Calculated properties

Within HSE06 on r2SCAN geometries, a Ga atom (bonded to 4 O; 3.88 Å from the defect) at interstitial H (charge +1; as a hydroxyl; nearest metals Ga at 2.3 Å, Zn at 2.3 Å, Ga at 2.4 Å, Ga at 2.6 Å and Zn at 2.8 Å) in amorphous gallium zinc oxide with an atomic Ga:Zn ratio of 1:1 (remark: such values missed their lab check; a learned potential made the glass; the sign means little, as η is near 1) is found to have a quadrupole coupling C_Q of ⁷¹Ga of 7.9 MHz. the aqueous equilibrium [TiF6]²⁻ + F⁻ ⇌ [TiF7]³⁻ was studied in r2SCAN-D4/SMD//B3LYP-D4 with 12 explicit outer waters (remark: the same calculation in ωB97M-V/SMD missed its lab check; the method's mean absolute error on like measurements is 1.9 log units; a species often fell apart among outer waters), where its log10 of the binding constant at 25 °C equals -13.3. CH3N adsorbed on Si-terminated ZrSi2(021) (axes c < a < b) was studied in optB88-vdW//rev-vdW-DF2 (remark: the same calculation in rev-vdW-DF2 missed its lab check), where its formation energy (against CH4(g), NH3(g) and H2(g)) equals -0.24 eV. PdBi (P63/mmc) (r2SCAN structure) was studied in LAK, where its mean Fermi velocity equals 10.7 ×10⁵ m/s. the gas-phase insertion Pt(CH3)2(cod) + SiCl2 → Pt(SiCl2CH3)(CH3)(cod) (cod: 1,5-cyclooctadiene) was studied in PW6B95-D3(BJ)//ωB97X-D3(BJ) (remark: the same calculation in ωB97M-V missed its lab check on transition metals' reaction enthalpies), where its reaction enthalpy at 298 K equals -271.9 kJ/mol. The reaction O-H* + HfCp(NMe2)3 → O-Hf(C5H5)(NMe2)2* + HNMe2 (HfCp(NMe2)3 = (cyclopentadienyl)tris(dimethylamido)hafnium) at a full inhibitor layer of pivalic acid (bound by tBuCOOH + OH* → C5H9O2* + H2O; 2.8 per nm²), less one molecule per cell, on a-SiO2 with a surface OH coverage of 4.1 per nm² (1.45 nm² supercell) was studied in rev-vdW-DF2//r2SCAN+rVV10 (remark: not checked against measurements; one patch of a glass that a learned potential made; the separated products may be too high; the slab has a lower form), where its reaction energy (from the separated reactants to the separated products) equals -0.57 eV. Within HSE06 on r2SCAN geometries, an O atom (bonded to 3 In and 1 Zn; 2.60 Å from the defect) at an O vacancy holding one H (charge +1; as H on metal; the missing O was bonded to 1 In and 2 Zn; nearest metals Zn at 1.8 Å, In at 2.2 Å, Zn at 2.3 Å, In at 2.8 Å and Ga at 3.1 Å) in amorphous InGaZnO4 (cooled at 270 K/ps) (remark: such values missed their lab check; a learned potential made the glass; includes a lasting rearrangement of the glass) is found to have a quadrupole coupling C_Q of ¹⁷O of 1.93 MHz. Within LAK on r2SCAN geometries, an O atom (bonded to 3 In and 1 Zn at 2.00 to 2.24 Å) in amorphous In-Ga-Zn oxide (In:Ga:Zn = 3:1:2) (defect-free, quenched sample 5) (remark: such values missed their lab check; a learned potential made the glass) is found to have a quadrupole coupling C_Q of ¹⁷O of 1.56 MHz.